monoclinic FeCaGe₂O₆ [C2/c] by r²SCAN+U => volume 12 Å³ per atom
Ag2VO2(AsO4) [P-1], As on V's site by r²SCAN with HSE06 band edges (remark: further charges may be stable) => transition level above valence band (+1/0) 0.66 eV, transition level below conduction band (+1/0) 2.25 eV